{"formula": "amorphous InGaO_x (In/Ga = 1/2)", "case": "O atom (neighbours Ga at 1.95 Å (which has 5 O), In at 2.10 Å (6 O), In at 2.11 Å (6 O); 3.62 Å from the defect) at an O vacancy (charge 0; the missing O was bonded to 2 In and 1 Ga; nearest metals Ga at 1.6 Å, In at 1.9 Å, In at 2.4 Å, Ga at 3.0 Å and Ga at 3.4 Å), 1 eV broadening, energies calibrated against the measured ZnO peak", "xc": "LAK with a full core hole on r2SCAN geometries", "remark": "not checked against measurements; a learned potential made the glass", "σ_peak (O K-edge absorption, 1st of 4 peaks) [Mb]": 0.93, "maximum cross-section σ_max of O K-edge absorption peak 2 of 4 [Mb]": 0.90, "absolute height of the 3rd of 4 oxygen K-edge absorption peaks [Mb]": 0.63, "peak absorption cross section σ_peak at the oxygen K edge (4th peak out of 4) [Mb]": 0.34}
{"formula": "amorphous phase of In-Ga-Zn-O with 1:2:1 cation stoichiometry", "case": "O atom (of a hydroxyl; neighbours Ga at 1.87 Å (which has 4 O), Zn at 2.10 Å (5 O); H at 0.985 Å; 0.98 Å from the defect) at interstitial H (charge +1; as a hydroxyl; nearest metals Ga at 2.4 Å, Ga at 2.8 Å, Ga at 2.8 Å, Zn at 2.8 Å and Ga at 2.9 Å), 1 eV broadening, energies calibrated against the measured ZnO peak", "xc": "LAK with a full core hole on r2SCAN geometries", "remark": "not checked against measurements; a learned potential made the glass; includes a lasting rearrangement of the glass", "σ_peak (O K-edge absorption, 1st of 2 peaks) [Mb]": 1.17, "maximum cross-section σ_max of O K-edge absorption peak 2 of 2 [Mb]": 0.49}
{"formula": "amorphous GaZnO_x (Ga/Zn = 5/1)", "case": "O atom (neighbours Ga at 1.83 Å (which has 5 O), Ga at 1.84 Å (4 O), Zn at 2.11 Å (5 O)), pristine, quenched model 3, 1 eV broadening, energies calibrated against the measured ZnO peak", "xc": "LAK with a full core hole on r2SCAN geometries", "remark": "not checked against measurements; a learned potential made the glass", "σ_abs at the only O K-edge peak [Mb]": 1.12}
{"formula": "amorphous InZnO_x (In/Zn = 2/1)", "case": "O atom (neighbours Zn at 1.86 Å (which has 4 O), In at 2.09 Å (5 O), In at 2.09 Å (6 O)), pristine, quenched model 6, 1 eV broadening, energies calibrated against the measured ZnO peak", "xc": "r2SCAN with half a core hole", "remark": "not checked against measurements; a learned potential made the glass", "σ_peak (O K-edge absorption, 1st of 3 peaks) [Mb]": 1.08, "maximum cross-section σ_max of O K-edge absorption peak 2 of 3 [Mb]": 0.72, "absolute height of the 3rd of 3 oxygen K-edge absorption peaks [Mb]": 0.47}
{"formula": "amorphous GaZnO_x (Ga/Zn = 1/1)", "case": "O atom (of a hydroxyl; neighbours Ga at 1.86 Å (which has 4 O), Zn at 2.02 Å (4 O); H at 0.986 Å; 0.99 Å from the defect) at interstitial H (charge +1; as a hydroxyl; nearest metals Ga at 2.3 Å, Ga at 2.3 Å, Zn at 2.4 Å, Ga at 2.7 Å and Zn at 3.0 Å), 1 eV broadening, energies calibrated against the measured ZnO peak", "xc": "r2SCAN with a full core hole", "remark": "not checked against measurements; a learned potential made the glass; includes a lasting rearrangement of the glass", "σ_peak (O K-edge absorption, 1st of 2 peaks) [Mb]": 1.23, "maximum cross-section σ_max of O K-edge absorption peak 2 of 2 [Mb]": 1.43}
{"formula": "amorphous In-Ga-Zn oxide (In:Ga:Zn = 1:4:1)", "case": "O atom (of a hydroxyl; neighbours Zn at 2.01 Å (which has 4 O), Ga at 2.01 Å (5 O); H at 0.966 Å; 0.97 Å from the defect) at interstitial H (charge +1; as a hydroxyl; nearest metals Ga at 2.4 Å, Ga at 2.4 Å, Zn at 2.4 Å, Ga at 2.8 Å and Zn at 3.1 Å), 1 eV broadening, energy scale calibrated to ZnO's measured peak", "xc": "LAK with a full core hole on r2SCAN geometries", "remark": "not checked against measurements; a learned potential made the glass", "σ_peak (O K-edge absorption, 1st of 3 peaks) [Mb]": 1.72, "maximum cross-section σ_max of O K-edge absorption peak 2 of 3 [Mb]": 0.59, "absolute height of the 3rd of 3 oxygen K-edge absorption peaks [Mb]": 0.68}
{"formula": "low-density a-InGaZnO4 (ρ = 4.75 g/cm³)", "case": "O atom (neighbours In at 2.13 Å (which has 4 O), In at 2.13 Å (5 O), Zn at 2.17 Å (4 O), In at 2.27 Å (5 O); 2.28 Å from the defect) at an O vacancy (charge +2; the missing O was bonded to 3 In and 1 Ga; nearest metals In at 2.4 Å, In at 2.6 Å, Ga at 2.7 Å, In at 3.0 Å and Zn at 3.6 Å), 1 eV broadening, energies calibrated against the measured ZnO peak", "xc": "LAK with a full core hole on r2SCAN geometries", "remark": "not checked against measurements; a learned potential made the glass; the structure isn't a minimum in HSE06; includes a lasting rearrangement of the glass", "σ_peak (O K-edge absorption, 1st of 3 peaks) [Mb]": 1.04, "maximum cross-section σ_max of O K-edge absorption peak 2 of 3 [Mb]": 0.69, "absolute height of the 3rd of 3 oxygen K-edge absorption peaks [Mb]": 0.57}
{"formula": "amorphous InZnO_x (In/Zn = 1/1)", "case": "O atom (neighbours Zn at 1.93 Å (which has 4 O), In at 2.03 Å (4 O), Zn at 2.05 Å (5 O), Zn at 2.08 Å (4 O); 2.42 Å from the defect) at an O vacancy (charge +2; the missing O was bonded to 2 In and 2 Zn; nearest metals In at 2.4 Å, In at 2.7 Å, Zn at 2.7 Å, Zn at 2.7 Å and Zn at 2.7 Å), 1 eV broadening, energies calibrated against the measured ZnO peak", "xc": "LAK with a full core hole on r2SCAN geometries", "remark": "not checked against measurements; a learned potential made the glass", "σ_peak (O K-edge absorption, 1st of 2 peaks) [Mb]": 1.01, "maximum cross-section σ_max of O K-edge absorption peak 2 of 2 [Mb]": 0.55}